Simulation summary

Within HSE06, Mg₄AsBr₄Cl (P6̄) (remark: doubtful: it includes the strain energy of another functional's geometry) is found to have a mixing enthalpy with respect to P6̄2m Mg₄AsCl₅ and P6̄2m Mg₄AsBr₅ of -0.729 meV per atom.